According to r²SCAN, the (110) face of MnPt2Al intermetallic [P4/mmm, tetragonal] (4.0 Å thick film) (remark: not the ground state; doubtful) has a spin polarisation in the vicinity of the Fermi level of -23.26 %.
At the HSE level, a slab cut parallel to the (110) plane of Y2RuCo intermetallic (approx. thickness 7 Å, Pt instead of the outermost Co) (remark: doubtful) shows a spin polarisation in the vicinity of the Fermi level of 3.26 %.
At the r²SCAN level, Pt5PdCo5Ni intermetallic [Cm, monoclinic] shows a spin polarisation in the vicinity of the Fermi level of -58.79 % and a maximum local spin moment of 2.236 μB.
At the rMS-RPBEl level, a 2D form of GeTiTe3 [R-3, rhombohedral] (1 monolayer) (remark: doubtful) shows a spin polarisation in the vicinity of the Fermi level of 65.62 %.
According to r²SCAN, aluminum on the germanium site (AlGe) in FeNi2GeO6 [R3, rhombohedral] (1/4 substitution) has a spin polarisation in the vicinity of the Fermi level of 96.14 %, a cell spin magnetic moment of 31 μB and a maximum local spin moment of 3.985 μB.
At the optB88-vdW level, the calcium ruthenium oxide Ca4RuO6 [R-3c, rhombohedral] shows a spin polarisation in the vicinity of the Fermi level of -77.46 % and a maximum local spin moment of 1.278 μB.
According to HSE, U2PN2 [P-3m1, trigonal] has a spin polarisation in the vicinity of the Fermi level of 90.44 % and a maximum local spin moment of 1.208 μB. Experimentally, it has an ordered moment of 1.7 μB (for U, 4.2 K).
At the HSE level, IrCo2 intermetallic [P-6m2, hexagonal] (remark: not the ground state; doubtful: the run may have ended in a false, metastable or unconverged electronic or spin state) shows a spin polarisation in the vicinity of the Fermi level of -34.76 % and a maximum local spin moment of 2.251 μB.
According to GGA-PBEsol, cobalt on the iron site (CoFe) (site 1 of 2) in YbFe2 intermetallic [P6_3/mmc, hexagonal] (doped with 4.17% cobalt) has a spin polarisation in the vicinity of the Fermi level of -31.52 % and a maximum local spin moment of 1.592 μB.
At the r²SCAN+rVV10 level, Mn substituting for Fe (site 2 of 4) in Fe7Co [P-6m2] (3.57% Mn) shows a spin polarisation in the vicinity of the Fermi level of -74.81 %, a cell spin magnetic moment of 86.97 μB and a maximum local spin moment of 3.564 μB.
At the r²SCAN level, the (001) face of FeRh2Al8 intermetallic [Immm, orthorhombic] (5.3 Å thick film) (remark: not the ground state; doubtful) shows a spin polarisation in the vicinity of the Fermi level of -9.57 %.
At the r²SCAN+rVV10 level, Cr substituting for Mg in Mg2VO4 [Fd-3m] (1 in 16) shows a spin polarisation in the vicinity of the Fermi level of 100 %, a cell spin magnetic moment of 12 μB and a maximum local spin moment of 2.663 μB.